r2SCAN+rVV10 run on hydroxylated α-cristobalite SiO₂(101) (4.9 OH/nm², single silanols), etch step (*NH)SiF2(CH3) + H2O(g) → *NH2 + SiF2(CH3)(OH)(g) (H2O breaking the last Si-N back bond), 1.63 nm² surface cell finished: Si-O distance at the transition state (a bond that the reaction forms) = 1.89 Å, N-H distance at the transition state (a bond that the reaction forms) = 1.28 Å, scissile O–H bond length in the transition structure = 1.24 Å, scissile Si–N bond length in the transition structure = 1.85 Å, transition-state imaginary frequency ν‡ (lower limit) = 1105 cm-1